DFT results

HF-mediated Si–O bond scission in the SiO2 model cluster Si(OH)F2-OSiH3 in water, 3 further explicit waters, etchant at 1 mol/L, associative path by DLPNO-CCSD(T)/CBS//B3LYP-D4 plus ωB97M-V/SMD solvation (remark: this method missed its lab check; the change with temperature is unreliable) => log10 of the Eyring rate per bond in s⁻¹ (80 °C, 1 mol/L of etchant) 4.6
zinc blende SiGe (F-43m, no. 216), vacant silicon site complexed with a carbon atom occupying a silicon lattice site, an ordered alloy, net spin 0 μB at charge 0 and 1 μB at charge -1 by HISS (remark: the same atoms are lower as another defect; the spin is unsure; this method missed its lab check) => transition level above valence band (0/-1) 0.68 eV, transition level below conduction band (0/-1) 0.67 eV
bare Co(0001), tetrakis(dimethylamido)hafnium adsorbed on a full inhibitor layer of (dimethylamino)trimethylsilane (bound by SiMe3(NMe2) → SiC5H14N* + ½ H2; 2.0 per nm²), less one molecule per cell,, 1.47 nm² cell by transition-state theory on rev-vdW-DF2//r2SCAN+rVV10 (remark: not checked against measurements; with estimated vibrations) => Arrhenius activation energy of molecular desorption (250 °C) 0.90 eV, log10 of the rate constant of molecular desorption in s⁻¹ (150 °C) 8.3, log10 of the rate constant of molecular desorption in s⁻¹ (250 °C) 10.4, log10 of the rate constant of molecular desorption in s⁻¹ (350 °C) 11.8
excess carbon atom in a-WSi2, in one cell, at the highest saddle of the easiest endless path, with nearby atoms W 1.95, W 1.97, W 2.24, W 2.38 Å away, without zero-point energy by r²SCAN (remark: not checked against measurements; for H in metallic glasses such barriers are mostly above the measured ones; a learned potential made the glass) => activation energy of permeation (per atom, from diamond) 2.57 eV, activation energy of diffusion 1.92 eV
rutile TiO2 with 2 Sc for Ti and 1 O vacancy in 8 formula units, lowest arrangement found, (101) film clamped to the lattice of RuO2, space group P1, the ideal rutile cell's axes by r2SCAN+rVV10 (remark: this method missed its lab check; r2SCAN+rVV10 missed a lab check of how strain shifts anatase's soft mode; undoped rutile TiO2 comes out much too soft) => soft-mode frequency along a 222 cm-1, soft-mode frequency along b 222 cm-1, soft-mode frequency along c 268 cm-1, soft-mode share of the ionic permittivity along a 0.16, soft-mode share of the ionic permittivity along b 0.16, soft-mode share of the ionic permittivity along c 0.11
gas-phase dissociation NbO(OMe)2⁻ → NbO(OMe) + OCH3⁻ by ωB97M-V//ωB97X-D3(BJ) (remark: not checked against measurements) => dissociation energy at 0 K 4.26 eV
ZnHCl···AlH2Cl product complex formed by gas-phase ligand exchange between ZnCl2 and AlH3, singlet by PW6B95-D3(BJ)//ωB97X-D3(BJ) (remark: not checked against measurements) => enthalpy at 298 K relative to the separated reactants -165.8 kJ/mol
gas-phase protolysis Ru(C2H5)Cp(CO)2 + HCOOH → Ru(HCOO)Cp(CO)2 + C2H6 by ωB97X-D3(BJ) => Ru-O distance (new bond in the first product) 2.06 Å, Ru-O Mayer bond order (new bond in the first product) 0.63, Hirshfeld charge on the Ru in the first product 0.38 e, H-C distance (new bond in the second product) 1.10 Å, H-C Mayer bond order (new bond in the second product) 0.98
a Si dangling bond (backed by two O and one Si) near the interface of SiO2 on Si(001) (model 2), 0.9 Å into the amorphous SiO2 from interface 1, total charge 0, reaction: Si• + HCl → Si-Cl + H by r²SCAN (remark: one path at one site in one model; not checked against measurements) => reaction energy (final less initial state) 0.23 eV
4H-SiC (P63mc), Pt on Si's site, 4H polytype, hexagonal (h) Si site, charge +2, no free-carrier scattering, averaged over directions by PBEsol (partly with r2SCAN force constants) + T-matrix and Boltzmann transport (remark: the same calculation in r2SCAN missed its lab check on dopants that give free carriers; the defect's scattering is probably a little low; from a small supercell, whose images affect the defect strongly) => lattice thermal conductivity at 300 K (1e17 defects/cm³) 420 W/(m K), lattice thermal conductivity at 300 K (1e18 defects/cm³) 388 W/(m K), lattice thermal conductivity at 300 K (1e19 defects/cm³) 288 W/(m K), lattice thermal conductivity at 300 K (1e20 defects/cm³) 128 W/(m K)
clean rutile TiO2(110) surface after O → 2 Cl exchange at 5.2 O sites per nm², reaction O(surface) + Cl2(g) → 2 Cl(surface) + 1/2 O2(g), 1.15 nm² cell by RPBE//r2SCAN+rVV10 (remark: not checked against measurements; a rebuilt layer, which a real surface needn't reach; sensitive to the slab's thickness) => mean reaction energy (from zero up to this coverage) 0.48 eV
polar orthorhombic (Pca21) HfO2 with V on 6.25% of the cation sites and N on 3.12% of the anion sites, stress-free, one quasi-random Hf30V2O62N2 cell, uniform polarization reversal with the polar and spacer layers swapping roles by r2SCAN+rVV10 => volume per cation site (at the transition state) 34.76 Å³, theoretical band gap (at the transition state) 2.69 eV
the reaction SiClF* → SiF* + Cl* on Si-terminated tetragonal MoSi2(112) by harmonic transition-state theory on rev-vdW-DF2 (remark: this method missed its lab check on barriers; the surface itself rearranges) => log10 of the backward rate constant in s⁻¹ (300 °C, per site at unit coverages) 7.9
pristine monoclinic HfO2(-111), C atom (bonded to 2 H, N and C; one of 3 alike) of intact adsorbed Hf(NEtMe)4, coverage 0.76 per nm² by r2SCAN on r2SCAN+rVV10 geometries => Bader charge of C (ground state) 0.42 e, Bader charge of C (with the core hole, counting its charge) -0.74 e, adsorbate's gain of Bader electrons with the core hole (which overstates the charge transfer) 0.16, range of the initial-state C 1s shifts over the like atoms (highest less lowest) 0.17 eV
amorphous SiO2 with 4.1 Si-CH3 per nm², MoCl5 adsorbed, 1.45 nm² cell by transition-state theory on HSE06-D3(BJ)//r2SCAN+rVV10 (remark: not checked against measurements; one patch of a glass that a learned potential made; the slab may have a lower form) => Arrhenius activation energy of molecular desorption (250 °C) 0.63 eV, log10 of the rate constant of molecular desorption in s⁻¹ (150 °C) 9.2, log10 of the rate constant of molecular desorption in s⁻¹ (250 °C) 10.6, log10 of the rate constant of molecular desorption in s⁻¹ (350 °C) 11.6, log10 of the rate constant of molecular desorption in s⁻¹ (450 °C) 12.3
gas-phase negative ion formation via e⁻ + GaH3(PH3) → GaH2(PH3)⁻ + H by PBE0-D3(BJ)//ωB97X-D3(BJ) (remark: not checked against measurements) => thermochemical threshold energy at 0 K 2.33 eV
amorphous Si3N4, surface groups: 4.3 NH2/nm² + 4.3 NH/nm², reaction Ru(tmm)(CO)3 → Ru(tmm)(CO)2* + CO (Ru(tmm)(CO)3 = tricarbonyl(trimethylenemethane)ruthenium) at a full inhibitor layer of butanoic acid (bound by nPrCOOH + NH2* → C4H7O2* + NH3; 4.3 per nm²), 1.16 nm² cell, gas at 10 Pa by transition-state theory on r2SCAN+rVV10 (remark: not checked against measurements; from a constrained structure, not a true saddle; its edge-sharing tetrahedra may be unusually reactive; one patch of a glass that a learned potential made; the final products' energy is unknown; the slab has a lower form; with estimated vibrations) => log10 of the net rate per site in s⁻¹, ignoring competing reactions (150 °C) -36.4, log10 of the net rate per site in s⁻¹, ignoring competing reactions (250 °C) -29.5, log10 of the net rate per site in s⁻¹, ignoring competing reactions (350 °C) -24.7
interstitial H in amorphous In-Ga oxide (In:Ga = 1:1), mean over samples by HISS + transition-state theory with r2SCAN prefactors (remark: a learned potential made the glass; the activation energy is too high, to judge by measurements) => log10 of the defect's diffusivity in cm²/s (at 100 °C, Fermi level at the conduction band minimum, with trapping at charge -1) -21.9, log10 of the defect's diffusivity in cm²/s (at 200 °C, Fermi level at the conduction band minimum, with trapping at charge -1) -17.5, log10 of the defect's diffusivity in cm²/s (at 300 °C, Fermi level at the conduction band minimum, with trapping at charge -1) -14.6, log10 of the defect's diffusivity in cm²/s (at 400 °C, Fermi level at the conduction band minimum, with trapping at charge -1) -12.5
α-AlF3(01-12) at its sixfold site, ligand transfer F* + AlCl(CH3)2 → Cl* + AlF(CH3)2, which hands Cl to a top Al atom (originally bonded to 6 F), 1.92 nm² cell by r2SCAN+rVV10 (remark: this method missed its lab check on barriers; a higher saddle may lie on the way; a lower path may exist) => activation barrier (from the adsorbed state) 1.28 eV, transition-state energy (relative to the separated reactants) -0.95 eV, reverse barrier (from the adsorbed products) 1.79 eV, overall barrier (largest rise from any state to a later one, desorption included) 2.87 eV
boron substituted for one ruthenium atom 0.2 Å beneath the CsCl-type RuSi(110) surface terminated by both ruthenium and silicon, B relaxes off the site by rev-vdW-DF2 (remark: this method missed its lab check on pure metals) => substitution energy (B taken from gaseous BH3 minus 3/2 H2, Ru returned to solid Ru) 1.11 eV, segregation energy (from the like site 4.2 Å deep, negative if this site is favored) -1.57 eV
amorphous phase of In-Ga-Zn-O with 1:2:1 cation stoichiometry, O atom (bonded to 1 In and 2 Ga; 2.70 Å from the defect) at an O vacancy holding two H (charge +2; as one H on metal and a hydroxyl; the missing O was bonded to 1 In, 2 Ga and 1 Zn; nearest metals Zn at 1.8 Å, In at 2.0 Å, Ga at 2.4 Å, Ga at 2.8 Å and Ga at 3.2 Å) by LAK on r2SCAN geometries (remark: such values missed their lab check; a learned potential made the glass; includes a lasting rearrangement of the glass) => quadrupole coupling C_Q of ¹⁷O 4.98 MHz
transition state in the aqueous cleavage of the In-O bond of In(OH)F(H2O)-OIn(OH)2(H2O) (a cluster model of In2O3) by water, 3 further explicit waters, in pure water, hydrolysis; at this point: In-O breaks by B3LYP-D4/C-PCM => In-O distance (bond to the leaving group) 2.945 Å, magnitude of the imaginary frequency 122 cm-1
gas-phase reaction CH3CHCHCCH → CH2CHCHCCH + H by ωB97M-V//PBE0-D3(BJ) => reaction enthalpy at 298 K 347.2 kJ/mol
NH2⁻ formation from gaseous RuCl(NH2) by electron-induced ion-pair dissociation, leaving RuCl⁺ by CCSD(T)//ωB97X-D3(BJ) (remark: not checked against measurements) => thermochemical threshold energy at 0 K 10.59 eV
amorphous Ga-Zn oxide (Ga:Zn = 5:1), O vacancy holding one H (charge 0; as H on metal; the missing O was bonded to 3 Ga; nearest metals Ga at 1.7 Å, Ga at 1.8 Å, Ga at 2.0 Å, Ga at 3.2 Å and Ga at 3.5 Å) by LAK on r2SCAN geometries (remark: not checked against measurements; a learned potential made the glass; this form is never the stable one in HSE06) => standard deviation of the whole ESR pattern from In, Ga and H hyperfine splittings 98.2 mT, standard deviation of the whole ESR pattern from In, Ga and H hyperfine splittings (without the nucleus that adds most) 22.1 mT, participation ratio of the spin (as a share of a cell of about 170 atoms) 0.039
the gas-phase reaction SiMe4 + HF → SiMe3F + CH4 by r2SCAN-D4//PBE0-D3(BJ) => reaction enthalpy at 298 K -157.8 kJ/mol
bare CoSi2(111), ending in a Si-Co-Si trilayer, surface Si atom (bonded to 3 Co and 2 Si, and to N of the adsorbate; level with the adsorbate-free surface's top heavy atom) beside reacted trisilylamine (split into H7NSi3 (on Co and Si), H (on Co) and H (on Co and Si)), coverage 0.91 per nm² by RPBE ΔSCF on r2SCAN+rVV10 geometries (remark: its lab check passed, but had no case like this; other products may be lower) => core-level Si 2p3/2 binding energy (from the Fermi level, calibrated to one measured line) 99.90 eV, core-level Si 2p3/2 binding-energy shift (relative to the substrate's own line) 0.41 eV
gas-phase dissociative electron attachment e⁻ + ScCl3(NHMe2) → ScCl3⁻ + HNMe2 by B2GP-PLYP-D3(BJ)//ωB97X-D3(BJ) (remark: not checked against measurements) => thermochemical threshold energy at 0 K 0.12 eV
adsorbate-free Cu(111), O atom (bonded to H and C, and to Cu of the surface) of intact adsorbed BuOH, coverage 1.14 per nm² by r2SCAN ΔSCF on r2SCAN+rVV10 geometries (remark: its lab check passed, but had no case like this) => core-level O 1s binding energy (from the Fermi level, calibrated to one measured line) 532.87 eV
solid Sn(C10H21N2)(hmds) (C10H21N2 has SMILES CC(C)(C)N=CC[N-]C(C)(C)C), molecular crystal, space group P-1, 2 formula units per primitive cell, an ordered model of a disordered crystal by r2SCAN+rVV10//rev-vdW-DF2 (remark: the same calculation in rev-vdW-DF2 missed its lab check on differences between like compounds) => static sublimation energy (no vibrations) 135.5 kJ/mol, sublimation enthalpy at 298 K (estimated as the static energy minus 2RT) 130.5 kJ/mol
splitting of surface-bound AlH into adsorbed aluminum and hydrogen atoms on Rh(111) by rev-vdW-DF2 (remark: this method puts whole depositions too far uphill) => reaction energy (each species adsorbed separately) -0.19 eV
surface step TiCl4* + AlH2* → AlH2Cl* + TiCl3* on the aluminum-terminated (110) face of Al3Ti by r2SCAN+rVV10//rev-vdW-DF2 (remark: the same calculation in rev-vdW-DF2 missed its lab check; may include the slab's own magnetism) => activation barrier from the separately adsorbed reactants 0.30 eV